Simulation summary

Crystal, Symmetry, Method, Calculated smallest direct gap [eV]
indium antimonate, "C2/m, monoclinic", r2SCANh+SOC, 2.785
TiNa2O3, "C2/c, monoclinic", DD-RSH-CAM, 7.801